cubic perovskite potassium lead tribromide (space group Pm-3m) by GLLB-SC -> mean electron effective mass 0.25 electron masses
MgLi2SiS4 (space group Pmn21) by DFT-PBE (remark: doubtful) -> mean electron effective mass 0.36 electron masses